Simulation summary

Crystal	Symmetry	System	Theory	Remark	Result
Ti diffusion in bulk hcp Ru	-	-	DFT (PBEsol)	the same calculation in r2SCAN missed its lab check	migration barrier of the Ti_Ru–V_Ru complex 2.35 eV
isolated N⁰–Ir⁰ atom pair	-	lowest electronic state found, relative to the separate atoms	scalar-relativistic r²SCAN	not checked against measurements; lacks spin-orbit coupling, which matters here	interaction energy at a separation of 0.8 Å 134.6 eV; interaction energy at a separation of 0.9 Å 73.41 eV; interaction energy at a separation of 1 Å 38.59 eV; interaction energy at a separation of 1.1 Å 18.32 eV; interaction energy at a separation of 1.2 Å 6.492 eV; interaction energy at a separation of 1.3 Å -0.221 eV
Ga-Zn-O in the amorphous phase (Ga:Zn at. ratio 5:1)	-	hydroxyl's O at interstitial H (charge -1; with two electrons trapped on metals)	LAK on r²SCAN geometries	such values missed their lab check; a learned potential made the glass; some sites may ionize in a larger cell; some sites include a lasting rearrangement of the glass; most sites are probably less stable than at charge +1	mean absolute nuclear quadrupole coupling constant C_Q of oxygen-17 across 8 sites 7.12 MHz; min abs(C_Q) of ¹⁷O over 8 sites 6.55 MHz; ¹⁷O C_Q magnitude (max of 8 sites) 7.76 MHz; 1σ dispersion in the magnitude of C_Q (e²qQ/h) for ¹⁷O over 8 sites 0.46 MHz; size of the quadrupole coupling C_Q of ¹⁷O (mean over the 4 sites where it's bonded to 2 Ga) 6.95 MHz; ¹⁷O C_Q magnitude (mean of the 3 sites with 1 Ga and 1 Zn neighbors) 7.34 MHz
pristine copper (111) substrate	-	C atom (bonded to 3 H and N; one of 4 alike) of intact adsorbed SiMe2(NMe2)2, coverage 1.14 per nm²	PBEsol ΔSCF on r²SCAN+rVV10 geometries	not checked against measurements; the hole is probably overscreened in this small cell	chemical shift of the carbon 1s binding energy relative to C with 3 H and one N as neighbours in bis(dimethylamino)dimethylsilane vapour, with the surface's pre-adsorption work function added -0.36 eV
surface-bound CO on IrSi (011) in the b < a < c axis setting, Si-terminated	-	-	rev-vdW-DF2	this method missed its lab check on binding energies	ΔG of adsorption at 200 °C and a pressure of 10 Pa, harmonic adsorbate model -0.31 eV; ΔG of adsorption at 300 °C and a pressure of 10 Pa, harmonic adsorbate model -0.07 eV; ΔG of adsorption at 400 °C and a pressure of 10 Pa, harmonic adsorbate model 0.17 eV
alpha-quartz O<sub>2</sub>Si	P3<sub>2</sub>21, No. 154	native O interstitial adjacent to a substitutional Zr impurity at the Si site, charge -1, C1 symmetry, atom: the defect's O, with 1 Si, 1 O and 1 Zr as neighbours	HSE06 at r²SCAN's lattice	-	highest single-atom vibrational wavenumber with all other atoms frozen 551 cm^-1
bare TiN(100) surface versus an amorphous SiO<sub>2</sub> surface with 4.1 OH per nm²	-	initial uptake of RuO4 after the inhibitor isopropanol (100 Pa; a layer with a one-molecule gap in each cell wherever it stays), precursor at 10 Pa	transition-state theory on optB88-vdW//r²SCAN+rVV10 (no better than guessing on published processes)	r2SCAN+rVV10 missed its lab check on sticking probabilities; first steps on ideal surfaces, not a film's selectivity; one patch of a glass that a learned potential made; the limits are for a further step that takes 1 s or no time; the slab has a lower form; this approach missed its lab check on selectivity; uptake on SiO2 is rough; uptake on TiN(100) is rough	lower bound of log10 of the TiN(100)-to-SiO<sub>2</sub> uptake-rate ratio at 150 °C 10.1; lower bound of log10 of the TiN(100)-to-SiO<sub>2</sub> uptake-rate ratio at 250 °C 9.0; lower bound of log10 of the TiN(100)-to-SiO<sub>2</sub> uptake-rate ratio at 350 °C 8.2; upper-bound log10 uptake-rate ratio TiN(100)/SiO<sub>2</sub> at 150 °C 22.2; upper-bound log10 uptake-rate ratio TiN(100)/SiO<sub>2</sub> at 250 °C 21.1; upper-bound log10 uptake-rate ratio TiN(100)/SiO<sub>2</sub> at 350 °C 20.3
InGaZnO<sub>4</sub> (amorphous, low density, 5.53 g/cm³)	-	H atom (neighbours Zn at 1.76 Å (which has 3 O), In at 1.91 Å (4 O); nearest O at 2.64 and 2.75 Å) at an O vacancy holding two H (charge +2; as one H on metal and a hydroxyl; the missing O was bonded to 1 In, 1 Ga and 1 Zn; nearest metals Zn at 1.9 Å, In at 2.1 Å, Ga at 2.7 Å, Zn at 3.4 Å and Zn at 3.4 Å)	r2SCAN meta-GGA	such values missed their lab check, which had only other elements; a learned potential made the glass	NQCC C_Q for ²H 0.051 MHz; asymmetry η<sub>Q</sub> of the quadrupole coupling tensor 0.30
AuAl	P21/m	randomly placed Au atoms on Al sites, 6.0 per 100 lattice sites, or 12% of the Al sites	DFT (PBEsol)	the perfect host distorts too; a cell changed shape, which a film might not allow	d<sub>min</sub>(Al–Al) 2.82 Å; minimum Al–Au nearest-neighbor distance 2.50 Å; d<sub>min</sub>(Au–Au) 2.69 Å
reaction of AlF<sub>3</sub> with HCl to form AlClF<sub>2</sub> and HF in the gas phase	-	-	transition-state theory with Eckart tunneling on CCSD(T)//ωB97X-D3(BJ)	the same calculation in ωB97M-V missed its lab check on rates; in ωB97M-V at 300 °C it's limited by the products' separation, so only an upper bound; overstated, as the saddle lies below the reactants	decadic logarithm of the reaction rate constant in cm³ per molecule per second at 100 °C in the high-pressure limit -12.6; decadic logarithm of the reaction rate constant in cm³ per molecule per second at 200 °C in the high-pressure limit -11.9; decadic logarithm of the reaction rate constant in cm³ per molecule per second at 300 °C in the high-pressure limit -11.7; decadic logarithm of the reaction rate constant in cm³ per molecule per second at 400 °C in the high-pressure limit -11.7
CdF2(111)	-	reaction Cd(CH3COO)* + F* → Cd vacancy + CdF(CH3COO)(g) at a top Cd atom (originally bonded to 7 F), 1.50 nm² cell	ωB97M-V//r²SCAN+rVV10	not checked against measurements	energy to desorb the etch product 4.66 eV
gas-phase reaction Zn(SiMe3)Cl → ZnCl + SiMe3	-	-	r²SCAN-D4//PBE0-D3(BJ)	-	ΔH<sub>diss</sub>(298 K) of the bond 286.3 kJ/mol
Al(C<sub>2</sub>H<sub>5</sub>)Cl* dissociation into AlCl* and C<sub>2</sub>H<sub>5</sub>* on the Al/Ni-terminated NiAl(110) surface	-	-	rev-vdW-DF2	this method missed its lab check	activation barrier relative to the adsorbed reactant 0.71 eV
N_O in amorphous In-Ga-Zn-O (In:Ga:Zn = 1:3:2)	-	at an O site originally bonded to Ga at 1.84 Å, Zn at 1.98 Å, Ga at 2.01 Å, Zn at 2.16 Å	HISS	a learned potential made the glass; not checked against measurements, and a related check on crystals missed; one site in one model	(+/-) level's depth below the conduction band minimum 1.39 eV; (+/-) level relative to the valence band maximum 2.44 eV
monoclinic HfO<sub>2</sub>	-	native O interstitial adjacent to a H interstitial defect, charge +1, at a 3-fold site of O, C1 symmetry, local vibrational mode: the 4th highest of 4, a bend or wag of H across its bond to O	r2SCAN meta-GGA	may lie within the host's longitudinal optical band	proportion of the vibrational mode's kinetic energy localised on the hydrogen of the defect 0.81; fraction of the mode's kinetic energy on one O atom 0.97 Å from the defect H atom 0.05
F⁻-induced Si–O bond scission in the SiO<sub>2</sub> model cluster Si(OH)<sub>3</sub>-OSi(OH)<sub>3</sub> in water	-	6 further explicit waters, etchant at 1 mol/L, associative path	PBE0-D3(BJ)/SMD//B3LYP-D4	this method missed its lab check	Gibbs free energy of activation ΔG‡ at 25 °C for the greatest climb from the reactants or any previously reached minimum 65.7 kJ/mol; base-10 logarithm of the per-bond Eyring rate in s⁻¹ at 25 °C and an etchant concentration of 1 mol L⁻¹ 1.3
the reaction CHCHCHC* + O* → CCHCHC* + OH* on Rh(211)	-	-	harmonic transition-state theory on optB88-vdW//rev-vdW-DF2	the same calculation in rev-vdW-DF2 missed its lab check on barriers	log10(k<sub>f</sub>/s⁻¹) at 200 °C, per site at unit coverages 1.3; log10(k<sub>f</sub>/s⁻¹) at 300 °C, per site at unit coverages 3.3; log10(k<sub>f</sub>/s⁻¹) at 400 °C, per site at unit coverages 4.8; 300 °C reverse rate constant per site at unit coverages, log10(k/s⁻¹) 2.0
Cu<sub>2</sub>O(100) surface bearing 5.6 bridging OH groups per nm², representing the native oxide of copper	-	reaction Mo(CO)6 → Mo(CO)5* + CO, 1.43 nm² cell	r²SCAN+rVV10	-	Mo–O bond length of the newly formed bond in the product 2.31 Å
MeOH adsorbed on hydroxylated hexagonal La2O3(0001), with 10.0 OH per nm²	-	coverage 0.83 per nm², intact	ωB97M-V//r²SCAN+rVV10	not checked against measurements; one of several forms of this termination; the surface is metastable, as it has a lower form; a bond of the surface opens	adsorption energy (negative if bound) -1.03 eV
4H-CSi	-	substitutional Nb impurity at the Si site, on the quasi-cubic site of Si, net spin 1 μB at charge 0 and 2 μB at charge -1	DD-r²SCAN	such values missed their lab check	PL band width W(0 K) for hole capture by the -1 state 0.34 eV
the Al vacancy on Al-terminated D023 Al3Zr(112)	-	ideal cut, lowest-energy termination	r2SCAN meta-GGA	this method missed its lab check on pure metals' adatoms; may include the magnetism of the slab's underside	migration energy along [-110] 0.57 eV; activation energy for diffusion along [-110] (formation + migration), stoichiometric crystal at 300 °C 1.83 eV
amorphous In-Ga-Zn-O (In:Ga:Zn = 3:1:2)	-	O atom (bonded to 1 In and 3 Zn; 3.39 Å from the defect) at interstitial H (charge +1; as a hydroxyl; nearest metals In at 2.5 Å, Zn at 2.5 Å, Zn at 2.5 Å, Ga at 2.7 Å and Ga at 3.0 Å)	LAK on r²SCAN geometries	such values missed their lab check; a learned potential made the glass	C_Q (e²qQ/h) of ¹⁷O 2.49 MHz
Al vacancy complexed with substitutional O on the N site at the 180° (10-10) domain wall in wurtzite AlN	-	the zigzag inversion boundary IDB*, charge -2, defect at (0.333, 0.667, 0) and (0.333, 0.667, -0.5) of the non-polar parent's cell, one defect per 93 Å² of wall, wall moving held flat	PBEsol on r²SCAN+rVV10 geometries	not checked against measurements; the defect partly reverses its neighbours; uncorrected for its images' field, which can attract the wall	E<sub>b</sub> (wall step through the defect, easier direction) 1.660 eV; migration barrier for the domain-wall step through the defect, harder direction 2.075 eV; overall energy barrier for the domain wall to pass the defect, easier direction 3.146 eV; largest overall uphill energy for the domain wall to get past the defect, harder of the two directions 3.983 eV
extra Mo atom in fluorosilicate glass (SiOF) with 7% F	-	mean over cells' lowest sites	DD-PBE0 on r²SCAN geometries	not checked against measurements; the glass is a bond-switching model	(3+/2+) level relative to the valence band maximum 2.41 eV; (2+/+) level relative to the valence band maximum 5.07 eV; (+/0) level relative to the valence band maximum 6.96 eV
polar orthorhombic (Pca21) ZrO2 with Si on 6.25% of the cation sites	-	stress-free, one quasi-random Zr30Si2O64 cell	r²SCAN+rVV10	-	average Z*<sub>Born</sub>(Si) 4.16 e; average Z*<sub>Born</sub>(Zr) 5.34 e; average Z*<sub>Born</sub>(O) -2.63 e
bare TiN(100)	-	reaction [C4H9S]* + Mo(PhEt)2 → [C4H9S]Mo(PhEt)* + PhEt (Mo(PhEt)2 = bis(ethylbenzene)molybdenum) at a full inhibitor layer of butanethiol (bound by BuSH → C4H9S* + ½ H2; 5.6 per nm²), less one molecule per cell,, 1.78 nm² cell	r²SCAN+rVV10	not checked against measurements; a product has no bond to the surface, and might desorb; a structure isn't fully relaxed; the reference layer relaxed to a lower form	ΔE<sub>rxn</sub> (separated reactants → separated products) 1.46 eV
monoclinic O<sub>2</sub>Zr	P2<sub>1</sub>/c, No. 14	F interstitial defect, net spin 1 μB at charge 0 and 0 μB at charge -1, in a metastable form at charge 0	DD-r²SCAN	such values missed their lab check	E(q = 0, R<sub>eq</sub> of q = -1) − E(q = 0, R<sub>eq</sub> of q = 0) 1.44 eV; Huang–Rhys factor S for relaxation in charge state 0 from the geometry of charge state -1 35; effective mode energy in charge state 0, one-dimensional 0/-1 configuration coordinate 36 meV; E(q = -1, R<sub>eq</sub> of q = 0) − E(q = -1, R<sub>eq</sub> of q = -1) 1.68 eV; Huang–Rhys factor S for relaxation in charge state -1 from the geometry of charge state 0 39; effective mode energy in charge state -1, one-dimensional 0/-1 configuration coordinate 39 meV
Ga-Zn-O in the amorphous phase (Ga:Zn at. ratio 1:2)	-	Zn atom (bonded to 4 O at 1.93 to 2.20 Å), defect-free, quenched sample 2	r2SCAN meta-GGA	such values missed their lab check; a learned potential made the glass	⁶⁷Zn quadrupolar coupling constant C_Q 29.9 MHz; asymmetry η<sub>Q</sub> of the quadrupole coupling tensor 0.60
dissociative ionization of gaseous SeH(NH<sub>2</sub>) into Se(NH<sub>2</sub>) + H⁺ + 2 e⁻ by electron impact	-	-	r²SCAN-D4//ωB97X-D3(BJ)	not checked against measurements	reaction threshold energy from thermochemistry at 0 K 16.33 eV
beta-N<sub>4</sub>Si<sub>3</sub>	-	H interstitial defect adjacent to a substitutional C impurity at the Si site, charge 0, spin 1/2, about Cs symmetry, nucleus: Si with 4 N at 1.72 to 1.77 Å, 2.79 Å from the atom with the most spin, mean of 2 alike	DD-PBE0 on HSE06 geometries	this charge is never the stable one; the isotropic part lacks core polarization	isotropic hyperfine constant a(²⁹Si) -2.40 MHz; ²⁹Si anisotropic HFCC A<sub>aniso</sub> (A∥ = A<sub>iso</sub> + 2A_aniso) -1.11 MHz
S substituting for Sc at the Σ5 (210)[001] symmetric tilt grain boundary in L12 Al3Sc	-	one solute atom per 1.12 nm²	DFT (PBEsol)	not checked against measurements; a lower, rearranged form isn't counted	Rice-Wang change in work of separation per solute atom, solute left in its as-cleaved position (negative if embrittling) -1.09 eV
gaseous GaHEt	-	name: ethylhydridogallium	ωB97X-D3(BJ)	-	Hirshfeld partial charge on gallium 0.29 e; Hirshfeld charge on the terminal H atom bonded to the central Ga -0.14 e; total Hirshfeld charge of the C₂H₅ ligand -0.15 e; Hirshfeld spin on Ga 0.74; Hirshfeld spin population ρ<sub>spin</sub> of the single-atom H substituent on the central Ga 0.10; Hirshfeld spin density on the ethyl group 0.16